DFT results

PdPuO4 (P21/c); HSE06; calculated minimum direct energy gap: 1.97 eV
C₅H₆N₃Br (P-1, triclinic); HSE06; calculated minimum direct energy gap: 3.80 eV; calculated E_g (with SOC): 3.75 eV
C₁₈H₁₆Cl₂N₄O₂S₂ (P-1, triclinic); HSE06; calculated minimum direct energy gap: 3.45 eV; calculated E_g (with SOC): 3.39 eV
Gd1 Ge1 Li1 Ni1 (F-43m, cubic); HSE06; calculated minimum direct energy gap: 1.22 eV
C₈H₁₃ClN₄O₃ (C2, monoclinic); HSE06; calculated minimum direct energy gap: 5.88 eV; calculated E_g (with SOC): 5.80 eV
C7H5N (C2/c); r²SCAN+rVV10; calculated minimum direct energy gap: 3.68 eV
H3 K2 Rb1 (Immm, orthorhombic); HSE06; calculated minimum direct energy gap: 4.23 eV; calculated E_g (with SOC): 4.23 eV
KCeO2 (R-3m); HSE06; calculated minimum direct energy gap: 2.75 eV
Cr3 Cu1 O16 P4 (Pm, monoclinic); HSE06; calculated minimum direct energy gap: 0.59 eV
B3 Ca4 K1 O9 (Ama2, orthorhombic); HSE06; calculated minimum direct energy gap: 6.51 eV; calculated E_g (with SOC): 6.49 eV
Cs1 H5 O8 P2 (P2₁/c, monoclinic); HSE06; calculated minimum direct energy gap: 7.47 eV; calculated E_g (with SOC): 7.45 eV
KTl2RuBr6 (R-3); HSE06; calculated minimum direct energy gap: 1.91 eV
In(SeO3)Cl (Pbca); r²SCAN+rVV10; calculated minimum direct energy gap: 4.07 eV
Cd₂(BO₃)(OH)·H₂O (P1, triclinic); HSE06; calculated minimum direct energy gap: 4.22 eV; calculated E_g (with SOC): 3.56 eV
Al2 Ca4 Mn2 O11 (Fmmm, orthorhombic); r²SCAN+U; calculated minimum direct energy gap: 0.12 eV
Ag3 Cl2 F6 Tl1 (C2/m, monoclinic); HSE06; calculated minimum direct energy gap: 0.75 eV; calculated E_g (with SOC): 0.65 eV
C₁₀H₂₀O₄ (P-1, triclinic); HSE06; calculated minimum direct energy gap: 7.07 eV; calculated E_g (with SOC): 7.01 eV
FrLiCdPo2 (I-4m2); HSE06; calculated minimum direct energy gap: 1.31 eV; calculated E_g (with SOC): 0.50 eV; calculated SOC-corrected minimum direct gap: 0.50 eV
Co1 Ni1 O6 Te1 (P4₂nm, tetragonal); HSE06; calculated minimum direct energy gap: 0.94 eV; calculated E_g (with SOC): 0.75 eV
Br8 Cu2 Hf1 K1 (P-1, triclinic); HSE06; calculated minimum direct energy gap: 0.95 eV; calculated E_g (with SOC): 0.93 eV
TlUF6 (Fm-3m); HSE06; calculated minimum direct energy gap: 4.35 eV
K2 Sc2 Se6 Sn1 (C2/m, monoclinic); HSE06; calculated minimum direct energy gap: 1.82 eV; calculated E_g (with SOC): 1.28 eV; calculated SOC-corrected minimum direct gap: 1.67 eV
Cl2 Co2 F5 K3 (Imm2, orthorhombic); HSE06; calculated minimum direct energy gap: 5.02 eV
Ba6PdS5 (C2/m); HSE06; calculated minimum direct energy gap: 2.22 eV; calculated E_g (with SOC): 2.11 eV
C₉H₄Cl₃IO (P-1, triclinic); HSE06; calculated minimum direct energy gap: 4.41 eV; calculated E_g (with SOC): 4.36 eV; calculated SOC-corrected minimum direct gap: 4.41 eV
K2 Mg1 O4 Sn1 (I-4, tetragonal); r2SCAN; calculated minimum direct energy gap: 3.42 eV; calculated E_g (with SOC): 3.40 eV
Br2 H2 O2 Pb1 Sr1 (Cm, monoclinic); r2SCAN; calculated minimum direct energy gap: 3.71 eV; calculated E_g (with SOC): 3.24 eV
Al1 Co1 Ru1 Zr1 (F-43m, cubic); r2SCAN; calculated minimum direct energy gap: 0.10 eV
CsCuZnTe2 (Cmme); HSE06; calculated minimum direct energy gap: 2.70 eV; calculated E_g (with SOC): 2.25 eV; calculated SOC-corrected minimum direct gap: 2.46 eV
C9H7Cl2NO (P-1); HSE06; calculated minimum direct energy gap: 2.78 eV; calculated E_g (with SOC): 2.70 eV
K2 S6 Te1 Y2 (C2/m, monoclinic); r²SCAN+rVV10; calculated minimum direct energy gap: 2.66 eV; calculated E_g (with SOC): 2.44 eV
Be1 Mn1 Se2 (I-42d, tetragonal); r2SCAN; calculated minimum direct energy gap: 2.85 eV